Computed values

[r2SCAN with spin-orbit coupling] HfCl2 in P63/mmc: r2SCAN spin splitting at the valence band maximum = 0.000 meV, coefficient of the k-linear term in the valence-band-edge spin splitting calculated with r2SCAN = 0.00 eV Å, Rashba character of the spin texture around the valence band maximum in r²SCAN = 0.00 %, r²SCAN spin-splitting energy ΔE at the CBM = 0.000 meV, r2SCAN k-linear spin-splitting coefficient at the CBM = 0.00 eV Å
[r2SCAN+rVV10] BiCu₃Ni₄O₁₂ in #204, neutral O vacancy defect (Vac_O), O-rich: E_f = 1.91 eV